First-principles data

Task: estimate the DFT-r2SCAN result for interstitial Li in Al7BN8 [No. 8] (an ordered alloy) (remark: this charge state isn't settled).
Answer: dNN(Li–N) at q = -1 1.81 Å

Task: estimate the DFT-r2SCAN result for a Li dopant on an Al site in InAl7N8 [No. 8] (an ordered alloy, on the 2a site with 4 N neighbours at a mean 1.91 Å) (remark: this charge state isn't settled).
Answer: dNN(Li–N) at q = -1 2.00 Å and magnitude of the Li displacement from its lattice site for defect charge -1 0.20 Å